DFT results

| Compound | Case | Functional | Remark | lg(kf/s⁻¹), ZPE-corrected, at 125 °C | lg(kf/s⁻¹), ZPE-corrected, at 400 °C |
|---|---|---|---|---|---|
| regular C–C bond in the near-interface region of SiO2-covered 4H-SiC polar surfaces (structural model 4) | 1.1 Å into the 4H-SiC from interface 1, the Si face, (0001), of 4H-SiC against SiO2, total charge 0, reaction: C-C + H2S → C-SH + H-C | HISS + transition-state theory with a kT/h prefactor | one path at one site in one model; an end point may not be fully relaxed; more than one step, with one saddle converged; not checked against measurements | -29.0 | -11.7 |